We ran HISS on the arsenic vacancy (V_As) close to the interface of gallium-terminated GaAs(001) with HfO2 (site 4.7 Å inside GaAs from interface 1, where the upper (001) face of GaAs, terminated by cations, meets HfO2, with 4 Ga nearest neighbours) (remark: one site in one model; the defect moves or rebonds away from this site; not converged with the cell's size; the same calculation in HSE06 missed its lab check) and found that its thermodynamic charge transition level ε(-1/-3) referenced to the GaAs valence band maximum is 1.19 eV.

When an As dangling bond (backed by two Ga and one As) with O in place of the As near the interface of Al2O3 on As-terminated GaAs(001) (1.2 Å into the GaAs from interface 2, the lower As-terminated (001) face of GaAs against Al2O3) is calculated with HISS (remark: one site in one model; the same calculation in HSE06 missed its lab check), the thermodynamic charge transition level ε(-1/-2) referenced to the GaAs valence band maximum is 0.99 eV.

When an As vacancy near the interface of pseudomorphic Al0.25Ga0.75As on GaAs(001) (3.5 Å from interface 1 on the GaAs side, site with 4 Ga neighbors) is calculated with HISS (remark: one site in one model; the same calculation in HSE06 missed its lab check), the thermodynamic charge transition level ε(+3/+1) referenced to the GaAs valence band maximum is 0.17 eV and the thermodynamic charge transition level ε(+1/-1) referenced to the GaAs valence band maximum is 0.96 eV.